| compound | case | method | remark | Ga 1s XPS binding energy shift (initial-state approximation) referenced to the mean of all Ga sites in the defect-free film [eV] | initial-state Ga 1s core-level binding energy shift relative to the same atom in the defect-free structure [eV] |
|---|---|---|---|---|---|
| a-InGaZnO4 model prepared by cooling at 270 K/ps | Ga atom (neighbours O at 1.81, 1.82, 1.84 and 1.93 Å; nearest metal Ga at 2.90 Å; 2.45 Å from the defect) at interstitial H (charge +1; as a hydroxyl; nearest metals Ga at 2.5 Å, Zn at 2.5 Å, Ga at 2.7 Å, Ga at 3.4 Å and In at 3.4 Å) | DFT (r2SCAN) | not checked against measurements; a learned potential made the glass; without the cell's charged background, about 0.2 eV higher per unit of positive charge; with the core hole its sign may differ | 0.47 | 0.69 |